Simulation summary

PBE0-D3(BJ)//ωB97X-D3(BJ) predicts that SiH(CH2CH3)2(CH3) + Zn(C2H5)2 → SiH(CH2CH3)3 + Zn(C2H5)(CH3) (gas-phase ligand exchange) (remark: not checked against measurements) has a ΔH‡ (298 K, singlet path, vs. separated reactants) of 171.0 kJ mol⁻¹.
r2SCAN-D4//ωB97X-D3(BJ) predicts that GaF3 + SiH2I2 → GaF2I + SiH2FI (gas-phase ligand exchange) (remark: not checked against measurements) has a ΔH‡ (298 K, singlet path, vs. separated reactants) of -48.9 kJ mol⁻¹.
PBE0-D3(BJ)//ωB97X-D3(BJ) gives the gas-phase protolysis Ta(CH3)3Cl2 + HCl → Ta(CH3)2Cl3 + CH4 (remark: the same calculation in ωB97M-V missed its lab check on activation energies) a ΔH‡ (298 K, singlet path, vs. separated reactants) of 19.7 kJ mol⁻¹.
ωB97M-V//ωB97X-D3(BJ) predicts that the oxidative addition reaction Rh(CH2CHCH2)(CO)2 + HF → RhH(CH2CHCH2)F(CO)2 in the gas phase (remark: this method missed its lab check on activation energies) has a ΔH‡ (298 K, singlet path, vs. separated reactants) of 151.2 kJ mol⁻¹.
PBE0-D3(BJ)//ωB97X-D3(BJ) gives the gas-phase ligand exchange Rh(Me-amd)(CO)2 + GeH4 → RhH(CO)2 + GeH3N(C(CH3)(NCH3))(CH3) (Me-amd: N,N'-dimethylacetamidinate) (remark: not checked against measurements; the saddle lies below the separated products) a ΔH‡ (298 K, singlet path, vs. separated reactants) of 54.0 kJ mol⁻¹.
PW6B95-D3(BJ)//ωB97X-D3(BJ) (ωB97X-V for some structures) gives the oxidative addition reaction MoBr4 + CH3CH2I → Mo(C2H5)Br4I in the gas phase (remark: the same calculation in ωB97M-V missed its lab check on activation energies; spin-contaminated; backside and radical paths weren't searched) a ΔH‡ (298 K, singlet path, vs. separated reactants) of 134.5 kJ mol⁻¹.
PBE0-D3(BJ)//ωB97X-D3(BJ) gives the gas-phase abstraction Ru(chd)(CO)3 + O → Ru(cyclo[CH2CHCHCHCHCH])(CO)3 + OH (chd: 1,3-cyclohexadiene) (remark: the same calculation in ωB97M-V missed its lab check on activation energies; the saddle lies below the separated products; a far lower saddle may exist) a TS enthalpy relative to isolated reactants (triplet surface, T = 298 K) of -93.8 kJ mol⁻¹.
CCSD(T)//ωB97X-D3(BJ) gives ZrF4 + SiH2Cl2 → Zr(SiHCl2)F3 + HF (silylation, gas phase) (remark: not checked against measurements; the saddle lies below the separated products; its basis overbinds saddles with such heavy atoms, so the barrier is probably too low) a ΔH‡ (298 K, singlet path, vs. separated reactants) of 202.4 kJ mol⁻¹.
r2SCAN-D4//ωB97X-D3(BJ) gives the gas-phase oxygen atom transfer (OAT) reaction of RuCl2(CO)2 with N2O forming RuOCl2(CO)2 and N2 (remark: the same calculation in ωB97M-V missed its lab check on activation energies; a far lower saddle may exist) a ΔH‡ (298 K, singlet path, vs. separated reactants) of 72.8 kJ mol⁻¹.
r2SCAN-D4//ωB97X-D3(BJ) predicts that SiH3N(CH3)2 + Si2Cl6 → SiH3SiCl3 + SiCl3N(CH3)2 (silylation, gas phase) (remark: not checked against measurements) has a ΔH‡ (298 K, singlet path, vs. separated reactants) of 117.3 kJ mol⁻¹.
r2SCAN-D4//ωB97X-D3(BJ) predicts that GeH3CH3 + Al(CH3)3 → GeH2(CH3)2 + AlH(CH3)2 (gas-phase ligand exchange) (remark: not checked against measurements) has a ΔH‡ (298 K, singlet path, vs. separated reactants) of 89.9 kJ mol⁻¹.
r2SCAN-D4//ωB97X-D3(BJ) predicts that the gas-phase conversion of NbClF4 to NbCl2F3 via protonolysis by HCl with release of HF (remark: the same calculation in ωB97M-V missed its lab check on activation energies; the saddle lies below the separated products) has a ΔH‡ (298 K, singlet path, vs. separated reactants) of 13.2 kJ mol⁻¹.
CCSD(T)//ωB97X-D3(BJ) predicts that the gas-phase protolysis SiH(CH3)3 + CH3C(O)OH → Si(CH3)3(OC(CH3)(O)) + H2 (remark: the same calculation in ωB97M-V missed its lab check on activation energies) has a ΔH‡ (298 K, singlet path, vs. separated reactants) of 115.2 kJ mol⁻¹.
CCSD(T)//ωB97X-D3(BJ) predicts that the gas-phase protolysis CrO2Cl2 + (CH3)2NNH2 → CrO2(CH3N(CH3)NH)Cl + HCl (remark: the same calculation in ωB97M-V missed its lab check on activation energies; part of the path wasn't followed, so the barrier may be higher; its basis overbinds saddles with such heavy atoms, so the barrier is probably too low) has a ΔH‡ (298 K, singlet path, vs. separated reactants) of 8.5 kJ mol⁻¹.
ωB97M-V//ωB97X-D3(BJ) gives the gas-phase abstraction Ru(cod)(CO)3 + Cl → Ru(cyclo[CH2CH2CHCHCH2CHCHCH])(CO)3 + HCl (cod: 1,5-cyclooctadiene) (remark: this method missed its lab check on activation energies) a ΔH‡(298 K) relative to separated reactants on the doublet surface of -58.1 kJ mol⁻¹.
PBE0-D3(BJ)//ωB97X-D3(BJ) gives the gas-phase silylation Ni(Me-amd)2 + Si2H6 → Ni(Me-amd)(SiH3) + SiH3N(C(CH3)(NCH3))(CH3) (Me-amd: N,N'-dimethylacetamidinate) (remark: not checked against measurements; the saddle lies below the separated products; a far lower saddle may exist) a TS enthalpy relative to isolated reactants (triplet surface, T = 298 K) of 36.0 kJ mol⁻¹.
PW6B95-D3(BJ)//ωB97X-D3(BJ) gives the gas-phase conversion of ReCl5 to Re(OOH)Cl4 via protonolysis by H2O2 with release of HCl (remark: the same calculation in ωB97M-V missed its lab check on activation energies; strong spin-orbit coupling is left out) a TS enthalpy relative to isolated reactants (triplet surface, T = 298 K) of 15.4 kJ mol⁻¹.
ωB97M-V//ωB97X-D3(BJ) gives the gas-phase reaction of the precursor Rh(C2H4)(acac) with the co-reactant H2S, giving RhH(C2H4)(acac)(SH) by oxidative addition (acac: acetylacetonate) (remark: this method missed its lab check on activation energies) a ΔH‡ (298 K, singlet path, vs. separated reactants) of -91.5 kJ mol⁻¹.
r2SCAN-D4//ωB97X-D3(BJ) gives SiBr4 + TiCl4 → SiBr3Cl + TiBrCl3 (gas-phase ligand exchange) (remark: not checked against measurements) a ΔH‡ (298 K, singlet path, vs. separated reactants) of 117.8 kJ mol⁻¹.
r2SCAN-D4//ωB97X-D3(BJ) gives the gas-phase protolysis SiCl4 + (CH3)2NNH2 → SiCl3NHN(CH3)2 + HCl (remark: the same calculation in ωB97M-V missed its lab check on activation energies) a ΔH‡ (298 K, singlet path, vs. separated reactants) of 61.7 kJ mol⁻¹.
PW6B95-D3(BJ)//ωB97X-D3(BJ) gives the gas-phase ligand exchange BHBr2 + SiH4 → BH2Br + SiH3Br (remark: not checked against measurements) a ΔH‡ (298 K, singlet path, vs. separated reactants) of 58.2 kJ mol⁻¹.
PW6B95-D3(BJ)//ωB97X-D3(BJ) gives the gas-phase protolysis WH2Cp2 + CH3CH(CH3)OH → WH(CH3CH(CH3)O)Cp2 + H2 (remark: the same calculation in ωB97M-V missed its lab check on activation energies) a ΔH‡ (298 K, singlet path, vs. separated reactants) of 223.9 kJ mol⁻¹.
PBE0-D3(BJ)//ωB97X-D3(BJ) predicts that the gas-phase protolysis Pt(CH3)2CpF + HF → Pt(CH3)CpF2 + CH4 (remark: the same calculation in ωB97M-V missed its lab check on activation energies; part of the path wasn't followed, so the barrier may be higher) has a ΔH‡ (298 K, singlet path, vs. separated reactants) of 140.9 kJ mol⁻¹.
PW6B95-D3(BJ)//ωB97X-D3(BJ) gives the gas-phase conversion of Ta(CH3)3Cl2 to Ta(CH3S)(CH3)3Cl via protonolysis by CH3SH with release of HCl (remark: the same calculation in ωB97M-V missed its lab check on activation energies) a ΔH‡ (298 K, singlet path, vs. separated reactants) of 72.8 kJ mol⁻¹.
CCSD(T)//ωB97X-D3(BJ) gives SiH2I2 + SiCl(CH3)3 → SiH2ClI + SiI(CH3)3 (gas-phase ligand exchange) (remark: not checked against measurements; its basis overbinds saddles with such heavy atoms, so the barrier is probably too low) a ΔH‡ (298 K, singlet path, vs. separated reactants) of 171.3 kJ mol⁻¹.
r2SCAN-D4//ωB97X-D3(BJ) gives the gas-phase ligand exchange RuOF4 + SiH2Cl2 → RuH(O)F3 + SiHCl2F (remark: not checked against measurements) a ΔH‡ (298 K, singlet path, vs. separated reactants) of 36.0 kJ mol⁻¹.
PBE0-D3(BJ)//ωB97X-D3(BJ) gives the gas-phase reaction Al(CH3CH(CH3)O)(CH3)2 + CH3OH → Al(CH3CH(CH3)O)(CH3O)(CH3) + CH4 (remark: the same calculation in ωB97M-V missed its lab check on activation energies) a ΔH‡ (298 K, singlet path, vs. separated reactants) of -22.9 kJ mol⁻¹.
r2SCAN-D4//ωB97X-D3(BJ) predicts that the oxidative addition reaction Pt(CH3)2 + PH3 → PtH(CH3)2(PH2) in the gas phase (remark: the same calculation in ωB97M-V missed its lab check on activation energies; a lower saddle may exist; strong spin-orbit coupling is left out) has a TS enthalpy relative to isolated reactants (triplet surface, T = 298 K) of 88.8 kJ mol⁻¹.
PW6B95-D3(BJ)//ωB97X-D3(BJ) gives the gas-phase reaction Hf(CH3O)3Cp + SiH(OSiH3)3 → Hf(Si(OSiH3)3)(CH3O)3 + CpH (second reactant: a molecular model of a hydride; surface modeled: silica) (remark: not checked against measurements; another of the model's groups binds in the highest saddle, which may lie too low) a ΔH‡ (298 K, singlet path, vs. separated reactants) of 223.8 kJ mol⁻¹.
ωB97M-V//ωB97X-D3(BJ) predicts that the gas-phase conversion of RuCl2(CO)3 to Ru(HCOO)Cl(CO)3 via protonolysis by HCOOH with release of HCl (remark: this method missed its lab check on activation energies) has a ΔH‡ (298 K, singlet path, vs. separated reactants) of -42.6 kJ mol⁻¹.
CCSD(T)//ωB97X-D3(BJ) predicts that the gas-phase protolysis MoClF3 + HF → MoF4 + HCl (remark: the same calculation in ωB97M-V missed its lab check on activation energies; its basis overbinds saddles with such heavy atoms, so the barrier is probably too low) has a TS enthalpy relative to isolated reactants (triplet surface, T = 298 K) of 35.2 kJ mol⁻¹.
PW6B95-D3(BJ)//ωB97X-D3(BJ) gives the gas-phase protolysis Ni(CH2CHCH2)Cp + HN(CH3)2 → Ni(N(CH3)2)Cp + CH3CHCH2 (remark: the same calculation in ωB97M-V missed its lab check on activation energies) a TS enthalpy relative to isolated reactants (triplet surface, T = 298 K) of 87.9 kJ mol⁻¹.